DFT results

r²SCAN+rVV10 predicts that K2Ag2ThTe4 (C2/m) has a stiffness coefficient c11 of 57.2 GPa, a stiffness coefficient c12 of 14.6 GPa, a stiffness coefficient c13 of 18.1 GPa, a stiffness coefficient c22 of 63.7 GPa, a stiffness coefficient c23 of 18.3 GPa and a stiffness coefficient c33 of 43.0 GPa.
r²SCAN+rVV10 gives BiGa2AlSe6 (C2/c) a stiffness coefficient c46 of -1.0 GPa.